First-principles data

1. RbAuSeS2 (No. 15): DFT (PBEsol) Hill shear modulus 7.58 GPa, polycrystalline Young's modulus (Hill) 19.55 GPa, isotropic Poisson ratio (VRH) 0.289, longitudinal wave speed c_L in a polycrystal 2.205 km s⁻¹, polycrystalline transverse sound velocity 1.202 km s⁻¹
2. RbAlPH (No. 186): PET-OMat-S (machine-learned potential) (remark: without LO-TO splitting) highest phonon wavenumber at q = 0 (without LO–TO splitting) 1642 cm^-1
3. H (No. 194), at 4 GPa: sX-LDA V/N 6 Å³ per atom
4. Rb2NaInCl4 (No. 10): N12-SX calculated E_g 3.9 eV
5. TaW3 (No. 71), +2% biaxial strain in the (001) plane: DFT-LDA density of electronic states g(E) within roughly 0.2 eV on either side of the Fermi level 0.379 states/eV per atom, mean Fermi velocity ⟨v_F⟩ 7.852 10⁵ m/s, total energy per atom referenced to zero strain 18.54 meV per atom, average in-plane stress (σ_xx + σ_yy)/2 (tensile > 0) 9.187 GPa
6. Sc3InN4 (No. 123), +0.5% uniaxial strain along [001]: DFT-LDA calculated minimum direct energy gap 0.261 eV
7. Hf2W3Mn (No. 166), on the lattice of Hf2Cr3Mn: SCAN density of electronic states g(E) within roughly 0.2 eV on either side of the Fermi level 0.561 states/eV per atom
8. MnZn2CoSe4 (No. 111): HSE03 net magnetic moment μ 1.0 μ_B/atom